First-principles data

[r2SCAN+rVV10] TiBr4 adsorbed on α-cristobalite SiO2(101) with 2.4 OSiMe3 and 2.4 OH per nm², coverage 0.61 per nm², intact (remark: not checked against measurements; distant slab atoms move, so it may depend on the cell's size; one of several forms of this termination): adsorbate binding energy E_b (more negative = stronger binding) = -0.56 eV
[B2GP-PLYP-D3(BJ)//ωB97X-D3(BJ)] gas-phase dissociative ionization e⁻ + Rh(C5Me5)(CO) → Rh(CO) + C5Me5⁺ + 2 e⁻ (remark: not checked against measurements; a ground state's spin is unsure): thermochemical threshold at 0 K = 10.02 eV
[ωB97M(2) with measured sublimation enthalpies] overall reaction MoCl4(g) + 4 BH3(g) → Mo(s) + 4 BH2Cl(g) + 2 H2(g) (remark: the same calculation in ωB97M-V missed its lab check): 298 K reaction enthalpy = -3.90 eV
[optB88-vdW//rev-vdW-DF2] the reaction ZnF* + H* → Zn* + HF* on Ru(0001) (remark: the same calculation in rev-vdW-DF2 missed its lab check; the saddle is only one stage's, and another may be higher; DFT didn't follow the whole path): E_TS − E_IS, with the reactants adsorbed separately as the initial state = 1.06 eV
[RPBE//rev-vdW-DF2] elementary step CCCCC* → CCC* + C2* on Ni-terminated δ-phase Ni2Si(100) (b < a < c setting) (remark: not checked against measurements): reaction energy at infinite separation of the adsorbed species = 0.32 eV
[LC-ωPBE-D3(BJ)/SMD//B3LYP-D4] aqueous oxidation of the Si-C bond of SiF3-CH3 (a cluster model of a low-k organosilicate) by peracetic acid, +3 explicit H₂O, c(etchant) = 1 mol/L, stepwise oxidation, alternative to the most favorable path found (remark: this method missed its lab check): effective activation Gibbs energy at 25 °C (maximum rise above the lowest preceding minimum, reactants included) = 162.8 kJ mol⁻¹
[LC-ωPBE-D3(BJ)/SMD//B3LYP-D4 with no outer waters and a literature proton hydration energy] aqueous half-reaction [Ru(NH3)(H2O)5]⁴⁺ + e⁻ ⇌ [Ru(NH3)(H2O)5]³⁺ (remark: the same calculation in ωB97M-V/SMD missed its lab check; the method's mean absolute error on like measurements is 0.44 V): standard electrode potential vs SHE = 2.93 V
[r2SCAN + a Boltzmann size-effect model] InRuSc2 [P4/mmm, no. 123], single-crystalline, (100) top surface, in-plane current with I ⟂ [010], specularity parameter p = 0 at all surfaces (remark: not checked against measurements; its bulk resistivity comes from a calculation that missed its lab check): resistivity at 295 K for a film thickness of 5 nm = 14.0 μΩ-cm, resistivity at 295 K for a film thickness of 10 nm = 11.5 μΩ-cm, resistivity at 295 K for a film thickness of 20 nm = 10.2 μΩ-cm
[CCSD(T)//ωB97X-D3(BJ)] gas-phase dissociation InMe(OH) → In(OH) + CH3 (remark: not checked against measurements): BDE(0 K) = 0.58 eV
[ωB97M-V//ωB97X-D3(BJ)] gas-phase ion-pair formation e⁻ + GeCl3(OiPr) → GeCl3⁻ + OiPr⁺ (rearranged) + e⁻ (remark: not checked against measurements): thermochemical threshold at 0 K = 5.37 eV
[ωB97M-V//r2SCAN+rVV10] fluorinated α-Al2O3(0001), θ(F) = 15.3 nm⁻², ligand transfer F* + SiCl4 → Cl* + SiFCl3, which hands Cl to a top Al atom (originally bonded to 3 O and 3 F), 1.37 nm^2 surface supercell (remark: r2SCAN+rVV10 missed its lab check on barriers; a higher saddle may lie on the way; a surface atom is also pulled from its site): intrinsic activation energy (relative to the adsorbed reactant) = 3.15 eV, transition-state energy vs. reactants at infinite separation = 2.80 eV, barrier for the reverse step, starting from the adsorbed products = 1.08 eV, max_(i<j) (E_j − E_i) along the reaction path, including desorption = 3.15 eV
[r2SCAN+rVV10] a-Si2N2O (1.7 NH2 nm⁻², 3.4 OH nm⁻², 3.4 NH nm⁻²), etch step (*NH)(*O)SiF2 + HCl(g) → (*O)SiClF2···*NH2 (HCl adding across the Si-N back bond; once the site has reacted with 1 HF), Si center with initial d(Si–F) = 1.58, 1.60 Å, d(Si–O) = 1.62 Å and d(Si–N) = 1.68 Å, cell area 1.18 nm² (remark: this method missed its lab check on barriers; a higher saddle may lie on the way; a lower path may exist; its edge-sharing tetrahedra may be unusually reactive; one patch of a glass that a learned potential made; one site of one small amorphous model; other bonds change too; the saddle covers only a later part of the step; the saddle covers only part of the step; the surface is metastable, as it has a lower form): backward activation energy E_a,b = 0.20 eV
[r2SCAN-D4//ωB97X-D3(BJ)] gaseous Ir(hfac)(C2H4), name: (ethylene)(hexafluoroacetylacetonato)iridium (remark: not checked against measurements): vertical ionization potential = 7.77 eV, adiabatic ionization energy = 7.70 eV, adiabatic EA = 2.19 eV, vertical detachment energy of the anion = 2.50 eV
[r2SCAN+rVV10 with HSE06 band edges] BiSbTe3 [P2/m], Zr on Bi's site, an ordered alloy (remark: a further charge may be stable; this method missed its lab check): maximum stable charge state, q_max = 1 e, lowest thermodynamically stable charge state = 0.00 e
[LAK + Boltzmann transport with a constant mean free path] CuNb4Si [P4/mcc, no. 124], after r2SCAN structural relaxation (remark: not checked against measurements): relative resistivity change in a transverse magnetic field (orbital effect, averaged over three axes, B times mean free path of 100 T nm) = 3.1 %, relative resistivity change in a transverse magnetic field (orbital effect, averaged over three axes, B times mean free path of 1000 T nm) = 56 %, orbital contribution to the longitudinal magnetoresistance at Bλ = 100 T nm, averaged over x, y and z = 1.1 %, orbital contribution to the longitudinal magnetoresistance at Bλ = 1000 T nm, averaged over x, y and z = 16 %
[HSE06 on r2SCAN geometries] bulk InP (F-43m) in which S substitutes for 6.25% of the P (N_S = 1.2×10²¹ cm⁻³), ordered neutral dopants, r2SCAN+rVV10 lattice parameters of the pristine host, spin-orbit coupling neglected (remark: this method missed its lab check): shift of the absorption onset to higher energy on filling the rigid bands of the undoped host with as many electrons = 1.220 eV, optical effective mass m*_opt from rigidly filling the undoped host's conduction band with as many electrons = 0.293 m_e, rigid-band unscreened plasma energy of the pristine host at equal electron density = 2.40 eV